Simulation summary

Within RPBE//rev-vdW-DF2, MoBr4 adsorbed on Mo(110) precovered with 10.7 O per nm² (1.12 nm² cell) (remark: the same calculation in rev-vdW-DF2 missed its lab check on clean surfaces; a bond is so stretched that an adsorbate may be little more than its pieces; the layer rearranges into a higher form than its reference, and a lower one may exist; it may split as it lands; an adsorbed state may be short-lived; the layer has a lower arrangement that the search missed) is found to have a ΔΔE_ads vs. clean surface (positive = weaker binding) of 3.60 eV.
calcium- and niobium-codoped wurtzite GaN, with 25% and 12.5% of cation sites occupied, respectively (0 GPa, Ga30Ca12Nb6N48 quasirandom supercell, single configuration) was studied in r2SCAN+rVV10 (remark: not checked against measurements), where its a-axis lattice constant equals 3.356 Å and its unit-cell parameter c equals 5.399 Å.
Within r2SCAN meta-GGA, one extra Au atom in MoN (molybdenum mononitride) (space group Pnma, No. 62) (N-site kick-out, with the displaced N kept in the cell) is found to have a Bader charge on Au of -0.77 e, a local magnetic moment on Au of 0 μ_B, a defect relaxation volume of 25.7 Å^3, a shortest Au-Mo interatomic distance of 2.44 Å and a shortest Au-N interatomic distance of 2.71 Å.
Within TASK, near-interface N_O plus H in an a-HfO2/a-In2O3 stack (0.6 Å into the a-In2O3 from interface 1) (remark: one site in one model; the glass itself may hold the carrier; the passivant doesn't stay bonded at the defect; includes a wider rearrangement of the stack; an unsure charge correction; its depth differs with its charge; the same calculation in HSE06 missed its lab check) is found to have a (+6/0) charge transition level above the a-In2O3 VBM of 1.22 eV.